Calculated properties

orthorhombic TiSi (Pnma), Br bound to the Si vacancy, 5 Ti and 2 Si around the bromine atom | DFT-r2SCAN | Br LVM energy (lowest of 3 modes, fixed host) 24 meV | Br vibrational energy ħω (middle of three modes, frozen host lattice) 25 meV | highest vibrational mode energy ħω of Br (host atoms fixed) 31 meV
cubic CoAl (Pm$\bar{3}$m), Br bound to the Al vacancy, 8 Co and 6 Al around the bromine atom | DFT-r2SCAN (remark: run without spin, though r2SCAN would give the crystal moments) | Br LVM energy (lowest of 3 modes, fixed host) 12 meV | Br vibrational energy ħω (middle of three modes, frozen host lattice) 12 meV | highest vibrational mode energy ħω of Br (host atoms fixed) 12 meV